First-principles data

At the rVV10 level, Sc2Ge2Te5 (P-3m1) shows a conduction-band effective mass of 0.52 m_e. At the DFT (PBE) level, Cl$_{4}$MgSr (P4/mmm) shows a conduction-band effective mass of 0.42 m_e. According to DFT (PBE), Al$_{5}$BiSb$_{4}$ (R3m) has a conduction-band effective mass of 0.05 m_e. According to TASK, MoSe$_{2}$Te$_{2}$W (P$\bar{6}$m2) has a conduction-band effective mass of 0.44 m_e. According to DFT (PBEsol), LuAlO$_{3}$ (lutetium orthoaluminate) (R3c) (+1.6% biaxial strain in the (0001) plane) has a conduction-band effective mass of 0.37 m_e. At the GLLB-SC level, ordered GaSe$_{0.75}$S$_{0.25}$ (P$\bar{6}$m2) shows a conduction-band effective mass of 0.21 m_e. At the r²SCAN+rVV10 level, CrO$_{6}$RbV (Imma) (at 4 GPa) shows a conduction-band effective mass of 0.48 m_e. At the DFT (PBE) level, BiSbO$_{4}$ (bismuth antimonate) (Cmmm) shows a conduction-band effective mass of 0.37 m_e. According to revTPSS, AgLi3H8N4 (I-4) (-1.5% biaxial strain in the (001) plane) has a conduction-band effective mass of 0.52 m_e. According to WC, ordered AlP$_{0.5}$Sb$_{0.5}$ (R3m) (-3% uniaxial strain along [0001], other dimensions held) has a conduction-band effective mass of 0.16 m_e. At the DFT-LDA level, O$_{4}$Sn$_{3}$Zn (P4mm) (at 3 GPa) shows a conduction-band effective mass of 0.48 m_e. According to DFT (PBE), HfO$_{7}$SnSr$_{3}$ (I4mm) has a conduction-band effective mass of 0.44 m_e.